{"formula": "barium zinc niobate", "sg": "P-3m1, #164", "case": "lanthanum atom occupying a barium lattice site, 1a site (0, 0, 0), most favorable growth conditions for the defect", "xc": "r2SCAN with HSE06 band edges", "remark": "further charges may be stable", "formation energy with Fermi level at valence band top (charge +1) [eV]": -2.93}